fcc zirconium, W substitutional, substituted fraction x = 1/27; DFT (r2SCAN); lattice constant a 4.506 Å; mean distance from the doped site to its 12 nearest neighbours 3.135 Å; change in volume per atom -1.507 %
Hf3Pd4 (R-3); DFT-PBEsol; lattice constant a 12.33 Å; lattice constant c 5.511 Å
L12 titanium trialuminide (Pm-3m, No. 221), substitutional Fe impurity at the Al site, substituted fraction x = 1/24; DFT (r2SCAN); lattice constant a 3.943 Å; mean distance from the doped site to its 12 nearest neighbours 2.743 Å; change in volume per atom -1.000 %
Pb3O4 (P42/mbc), Cr substituting for Pb (6-fold site), 1 in 12; DFT (r2SCAN); lattice constant a 8.802 Å; lattice constant c 6.478 Å; mean distance from the doped site to its 6 nearest neighbours 1.950 Å; change in volume per atom -4.498 %
NiSn2 (Pnma, No. 62); DFT (r2SCAN); lattice constant a 5.056 Å; lattice constant b 4.071 Å; lattice constant c 11.70 Å; density 8.170 g/cm³; mean distance to the nearest neighbour 2.601 Å; shortest distance between two atoms 2.577 Å
Ta2Se3Te (P-6m2, No. 187); r2SCAN+D3(BJ); lattice constant a 3.499 Å; lattice constant c 26.54 Å
rhombohedral bismuth selenide (R-3m, No. 166); r2SCAN+D3(BJ); lattice constant a 4.142 Å; lattice constant c 29.27 Å; vs experiment: a = 4.138, c = 28.64 Å
RuWO5 (Amm2, No. 38); DFT (r2SCAN); lattice constant a 3.730 Å; lattice constant b 3.907 Å; lattice constant c 12.33 Å
RhCo5Al6 (P4/mmm, No. 123), substitutional Zn impurity at the Al site (site 1 of 3), substituted fraction x = 1/24; DFT (r2SCAN); lattice constant a 2.854 Å; lattice constant c 17.09 Å; mean distance from the doped site to its 8 nearest neighbours 2.472 Å; change in volume per atom 0.013 %
Ga3BNP3 (Cm); DFT (r2SCAN); lattice constant a 7.073 Å; lattice constant b 7.121 Å; lattice constant c 5.987 Å; density 4.392 g/cm³; mean distance to the nearest neighbour 1.918 Å; β of the conventional cell 124.9 °
Mg2Cd3STe4 (Cm, No. 8); DFT (r2SCAN); lattice constant a 14.95 Å; lattice constant b 4.505 Å; lattice constant c 11.04 Å
Fe13Ge3 (Pm-3m, No. 221), substitutional Pd impurity at the Fe site (site 4 of 4), with 3.85% palladium; DFT (r2SCAN); lattice constant a 5.788 Å; mean distance from the doped site to its 8 nearest neighbours 2.572 Å; change in volume per atom 0.818 %